DFT results

[diffusion Monte Carlo on cohesion (with LDA's fixed nodes, against r²SCAN)] Ba2C3 [C2/m, #12]: DMC correction to the cohesive energy = -0.12 eV per atom
[diffusion Monte Carlo on cohesion (with LDA's fixed nodes, against r²SCAN+rVV10)] 1T-S2Zr: DMC correction to the cohesive energy = -0.08 eV per atom
[diffusion Monte Carlo on cohesion (with LDA's fixed nodes, against r²SCAN)] CaCl2F8 [I422, #97]: DMC correction to the cohesive energy = -0.24 eV per atom
[diffusion Monte Carlo on cohesion (with LDA's fixed nodes, against r²SCAN)] I6OSi2 [R-3, #148]: DMC correction to the cohesive energy = 0.06 eV per atom
[diffusion Monte Carlo on cohesion (with LDA's fixed nodes, against r²SCAN)] CsCl-type OSr: DMC correction to the cohesive energy = -0.12 eV per atom
[diffusion Monte Carlo on cohesion (with LDA's fixed nodes, against r²SCAN)] orthorhombic Ca2Si: DMC correction to the cohesive energy = -0.22 eV per atom
[diffusion Monte Carlo on cohesion (with LDA's fixed nodes, against r²SCAN+rVV10)] anti-Ruddlesden–Popper As2Ca4O [I4/mmm, #139]: DMC correction to the cohesive energy = -0.35 eV per atom
[diffusion Monte Carlo on cohesion (with LDA's fixed nodes, against r²SCAN)] Rb2BaI4 [I-42d]: DMC correction to the cohesive energy = 0.12 eV per atom
[diffusion Monte Carlo on cohesion (with LDA's fixed nodes, against r²SCAN)] AsB6 [R-3m, #166]: DMC correction to the cohesive energy = -0.13 eV per atom
[diffusion Monte Carlo on cohesion (with LDA's fixed nodes, against r²SCAN+rVV10)] AlB23Si5 [P1, #1]: DMC correction to the cohesive energy = -0.25 eV per atom
[diffusion Monte Carlo on cohesion (with LDA's fixed nodes, against r²SCAN+rVV10)] PS4Sc [P-1, #2]: DMC correction to the cohesive energy = -0.26 eV per atom
[diffusion Monte Carlo on cohesion (with LDA's fixed nodes, against r²SCAN)] CaNaSb [P4/nmm, #129]: DMC correction to the cohesive energy = -0.15 eV per atom